Q: What does the study of doping limits (r²SCAN+rVV10, against HSE06's band edges) give for In$_{2}$O$_{5}$Si (P-1)?
A: The p-type doping limit above the VBM is 1.21 eV and the n-type doping limit (E$_{CBM}$ − E$_{F}$) is -0.84 eV.

Q: What does r²SCAN give for O$_{7}$V$_{8}$ (Fm-3m)?
A: The crystallographic density D$_{x}$ is 5.66 g cm⁻³, the energy relative to competing phases is 61 meV atom⁻¹ and the energy of cohesion is 5.86 eV per atom.

Task: estimate the r²SCAN result for MgNi$_{2}$Pt$_{9}$Zn$_{4}$ (Pmmm).
Answer: net spin moment 0.00 Bohr magnetons per atom

Task: estimate the r²SCAN result for Hf2SnO5 (Pca21).
Answer: crystallographic density D$_{x}$ 8.78 g cm⁻³, energy relative to competing phases 30 meV atom⁻¹ and energy of cohesion 6.95 eV per atom

Q: What does r²SCAN+rVV10 give for Hg$_{2}$Se$_{3}$TeZn$_{2}$ (C2)?
A: The crystallographic density D$_{x}$ is 6.94 g cm⁻³, the energy relative to competing phases is 47 meV atom⁻¹ and the energy of cohesion is 2.40 eV per atom.

Task: estimate the r²SCAN result for C$_{4}$PbSi$_{3}$ (P-43m).
Answer: hydrogenic donor ionization energy E$_{D}$ 78.8 meV, a$_{B}$* of a hydrogen-like donor 7.4 angstrom and static relative permittivity ε$_{r}$ screening a point charge 12.3

Task: estimate the r²SCAN+rVV10 result for KBe6I13 (R-3).
Answer: incompressibility 19 GPa

Task: estimate the r²SCAN result for VWMnFe3Al2 (R3m).
Answer: elastic shear modulus 163 GPa and elastic modulus (E) 403 GPa